First-principles data

crystal & functional & remark & E_a,fwd (from the adjacent pre-TS minimum) [eV] & reverse E_a from the product-side minimum next to the TS [eV] \\
\hline
ring-opening step cyclo[C(O)CCHCHCH]* -> CHCHCHCCO* on the Cu(111) surface & non-spin-polarized r2SCAN+rVV10//rev-vdW-DF2 in VASP & the same calculation in rev-vdW-DF2 missed its lab check; these minima needn't be the lowest & 1.469 & 0.671 \\
reaction CH3C* → CH3* + C* on IrSi(011) & non-spin-polarized r2SCAN+rVV10//rev-vdW-DF2 & the same calculation in rev-vdW-DF2 missed its lab check; these minima needn't be the lowest & 1.693 & 1.161 \\